| Crystal | Method | Remark | Result |
|---|---|---|---|
| Imm2 Cu2SnTe3(010) on I4/mmm Ca4Bi2O(001) | r²SCAN+rVV10 with HSE06 band edges | this method failed a lab check: a barrier's change between two metals on one substrate | Φ$_{Bn}$ 1.00 eV; Φ$_{Bp}$ -0.0768 eV |
| γ-Sr$_2$GeSe$_4$(010) with a cubic Sr$_3$SnO(110) overlayer | r²SCAN+rVV10 | this method failed a lab check: work of separation | work of separation 1.21 J m-2 |